First-principles data

BBaNaO3 (201) (C2/m) by r2SCAN meta-GGA => surface energy 0.7 J/m²
TiTaAl6 (P4/mmm), (112) surface by r2SCAN meta-GGA => surface energy 1.7 J/m²
BiO4Sc (110) (I41md) by r2SCAN+rVV10 => surface energy 1.4 J/m²
Al4W11 (010) (P-1) by r2SCAN meta-GGA => surface energy 3.0 J/m²
BaPt2SnBi (P21/m), (013) surface by r2SCAN+rVV10 => surface energy 0.9 J/m²
triazidoheptazine (10-11) (P63/m) by r2SCAN meta-GGA => surface energy 0.1 J/m²
Fe8Ga (310) (I4/mmm) by r2SCAN meta-GGA => surface energy 2.3 J/m²
Na6PdSi2 (0001) (R-3m) by r2SCAN meta-GGA => surface energy 0.3 J/m²
La2IrGa (P21/m), (10-2) surface by r2SCAN meta-GGA => surface energy 0.8 J/m²
N2Ti3 (01-15) (R-3c) by r2SCAN meta-GGA => surface energy 2.6 J/m²
Be15O16V (111) (P1) by r2SCAN meta-GGA => surface energy 1.2 J/m²
orthorhombic indium vanadate (010) by r2SCAN meta-GGA => surface energy 0.9 J/m²